Simulation summary

Formula & Symmetry & Case & measured & Theory & Remark & Result \\
\hline
orthorhombic In$_{2}$Ga$_{2}$SeTe$_{3}$ & Fmm2 & +3% biaxial strain in the (100) plane, other dimensions held & - & r2SCAN & - & directionally averaged hole effective mass (harmonic mean) 0.443 m₀; energy difference ΔE with respect to the unstrained lattice 5.621 meV per atom; mean in-plane stress (negative in compression) 0.957 GPa \\
orthorhombic ordered Si$_{0.5}$Sn$_{0.5}$ & Fmmm & -3.6% biaxial strain in the (010) plane & - & AM05 & - & average volume per atom 27.6 Å3/atom \\
pilsenite (Bi$_{4}$Te$_{3}$) & R$\bar{3}$m & -3% biaxial strain in the (0001) plane & - & GFN1-xTB (tight binding) & - & energy difference ΔE with respect to the unstrained lattice 10.13 meV per atom; mean in-plane stress (negative in compression) -1.744 GPa \\
AlP2N3 & Fmm2 & - & - & MACE-MPA-0 (machine-learned potential) & doubtful: it includes the strain energy of another functional's geometry & ΔH$_{f}$ 0.10 eV atom⁻¹ \\
tetragonal Cs$_{2}$Pb$_{2}$Cl$_{3}$I$_{3}$ & P$\bar{4}$m2 & - & - & HSE06@PBE & - & calculated E$_{g}$ 1.97 eV \\
orthorhombic MnGe$_{3}$S$_{2}$Se$_{2}$ & Imm2 & +1.5% biaxial strain in the (001) plane & - & PBE & - & d$_{max}$ from Mn to its first coordination shell 2.809 Å; (001) out-of-plane strain -0.382 % \\
Ge4SSeTe2 & Pm & Pm order with 17% unlike pairs & - & LDA & doubtful: the gap is so narrow that the bands may be crossed or inverted & calculated E$_{g}$ 0.02 eV \\
tetragonal AuNiO$_{2}$ & P$\bar{4}$m2 & - & - & PBE & - & electronic DOS in a window of about ±0.2 eV centered on the Fermi energy 0.621 states/eV per atom \\
orthorhombic Ti$_{8}$BiO$_{7}$ & Cmmm & - & - & PBE & - & electronic DOS in a window of about ±0.4 eV centered on the Fermi energy 0.555 states/eV per atom; spin polarization ratio near the Fermi energy 10.15 %; maximum spin magnetic moment on a single atom 0.187 μB \\
Ru3HgC & Pm-3m & - & - & PBE & - & incompressibility 231 GPa \\
rock-salt SnSb & Fm$\bar{3}$m & +2.4% biaxial strain in the (001) plane, other dimensions held & - & PBEsol & - & lowest Γ-point phonon frequency excluding acoustic modes (imaginary reported as negative) 47.50 cm⁻¹ \\
tetragonal Mo$_{3}$P & I$\bar{4}$2m & -1.5% uniaxial strain along [001] & unstrained Mo3P (tetragonal, I-42m): density 9.07 g/cm³; unstrained Mo3P (α-V3S type, I-42m): a = 9.794, c = 4.827 Å & PBEsol & - & a-axis length 9.784 Å; lattice constant c 4.728 Å; ρ$_{calc}$ 9.358 g/cm³; mean distance to the closest neighbouring atom 2.448 Å; minimum first-shell distance around P 2.427 Å; d$_{max}$ from P to its first coordination shell 2.490 Å \\
monoclinic GeSiN$_{2}$O & Cm & - & - & PW91 & - & calculated E$_{g}$ 3.61 eV \\
tetragonal SrPbHf$_{2}$O$_{6}$ & P4/mmm & on the lattice of SrCaHf2O6 & - & LDA & - & mean distance to the closest neighbouring atom 2.177 Å; mean bond length between the Pb site and its 12 nearest neighbours 2.876 Å \\
orthorhombic Ga$_{4}$P$_{2}$AsSb & Amm2 & +3% uniaxial strain along [100] & - & PBE & doubtful: the gap is so narrow that the bands may be crossed or inverted & calculated E$_{g}$ 0.04 eV \\
ZnSiO3 & Ibam & -0.75% biaxial strain in the (001) plane & - & PBE & - & d$_{max}$ from O to its first coordination shell 1.641 Å; (001) out-of-plane strain 0.589 % \\